Calculated properties

Task: estimate the DFT (r2SCAN) result for Bi on C's site in V2AlC (P63/mmc).
Answer: Bi magnetic moment 0 μ_B, trace of the relaxation volume tensor 31.2 Å3, d_min(Bi-V) 2.40 Å, d_min(Bi-C) 3.03 Å and d_min(Bi-Al) 3.11 Å